DFT results

AlPS2Se2 (space group P-4, #81), neutral point defect V_P, 24-atom simulation cell; PBE0; theoretical largest energy gap near the Fermi level: 1.888 eV; theoretical energy separation between the highest filled and lowest empty states: 0.620 eV; maximum site-projected spin moment: 0.159 μ_B
PdNi (space group P-6m2, #187); EAM (force field); lowest zone-centre optic mode frequency (negative when imaginary): 98.70 cm^-1